{"formula": "InRh7", "sg": "Fm-3m", "case": "neutral In vacancy, supercell size: 32 atoms", "xc": "TASK", "density of states within about 0.4 eV of the Fermi energy [states/eV per atom]": 1.074}
{"formula": "AlAs2In", "sg": "Amm2", "case": "Si-for-As substitution (next to 1 As), on 1 of 18 sublattice sites", "xc": "r2SCAN", "density of states within about 0.4 eV of the Fermi energy [states/eV per atom]": 0.281}
{"formula": "Fe8Mg3Nb", "sg": "Cm", "xc": "r2SCAN", "density of states within about 0.4 eV of the Fermi energy [states/eV per atom]": 0.704, "spin polarization P close to the Fermi level [%]": -37.20, "largest atomic spin magnetic moment [μB]": 2.634}
{"formula": "Al6Mn", "sg": "Cmcm", "xc": "WC", "density of states within about 0.4 eV of the Fermi energy [states/eV per atom]": 0.330}
{"formula": "C2SSbZr4", "sg": "P-6m2", "case": "neutral S vacancy, supercell size: 32 atoms", "xc": "HSE06", "density of states within about 0.4 eV of the Fermi energy [states/eV per atom]": 0.335}
{"formula": "CuSiY", "sg": "Pmmm", "case": "Sb-for-Si substitution, on 1 of 8 sublattice sites", "xc": "PBEsol", "density of states within about 0.4 eV of the Fermi energy [states/eV per atom]": 0.483}
{"formula": "CaMnFeSi2", "sg": "I-4m2", "case": "Pt substituting for Fe, 1 in 5", "xc": "PBEsol", "density of states within about 0.4 eV of the Fermi energy [states/eV per atom]": 0.597, "spin polarization P close to the Fermi level [%]": -25.81, "total magnetization of the cell [μB]": 12.87, "largest atomic spin magnetic moment [μB]": 2.066}
{"formula": "CuO3Sr2", "sg": "Immm", "case": "Bi-for-Sr substitution, on 1 of 10 sublattice sites", "xc": "rev-vdW-DF2", "density of states within about 0.4 eV of the Fermi energy [states/eV per atom]": 0.182}
{"formula": "AgF6Rh", "sg": "R-3", "case": "Cu-for-Ag substitution, on 1 of 4 sublattice sites", "xc": "PBEsol", "density of states within about 0.4 eV of the Fermi energy [states/eV per atom]": 0.667, "spin polarization P close to the Fermi level [%]": -47.90, "total magnetization of the cell [μB]": 7.948, "largest atomic spin magnetic moment [μB]": 0.791}
{"formula": "GaGePt2Sr", "sg": "P4/nmm", "xc": "HISS", "density of states within about 0.4 eV of the Fermi energy [states/eV per atom]": 0.450}
{"formula": "Au6Cu2Ga", "sg": "C2/m", "case": "neutral Au-on-Ga antisite, 36-atom cell", "xc": "HISS", "density of states within about 0.4 eV of the Fermi energy [states/eV per atom]": 0.220}
{"formula": "Ni4Ti3", "sg": "R-3", "case": "Ta-for-Ni substitution (14-fold site), on 1 of 16 sublattice sites", "xc": "HISS", "density of states within about 0.4 eV of the Fermi energy [states/eV per atom]": 0.622}
{"formula": "La3Pd2Ni7", "sg": "C2/m", "case": "Co substituting for Pd, 1 in 6", "xc": "r2SCAN", "density of states within about 0.4 eV of the Fermi energy [states/eV per atom]": 0.720, "spin polarization P close to the Fermi level [%]": -11.66, "total magnetization of the cell [μB]": 2.734, "largest atomic spin magnetic moment [μB]": 1.845}
{"formula": "B6LuMgSc", "sg": "P-6m2", "xc": "HSE03", "density of states within about 0.4 eV of the Fermi energy [states/eV per atom]": 0.177, "mixing enthalpy with respect to P6/mmm MgSc2B6 and P6/mmm MgLu2B6 [meV/atom]": 4.794}
{"formula": "OsTa3", "sg": "P4/mmm", "xc": "optB86b-vdW", "density of states within about 0.4 eV of the Fermi energy [states/eV per atom]": 0.494}
{"formula": "triclinic IrTe2", "sg": "P-1", "case": "Sb substituting for Te (site 3 of 5), 1 in 30", "xc": "r2SCAN", "density of states within about 0.4 eV of the Fermi energy [states/eV per atom]": 0.411}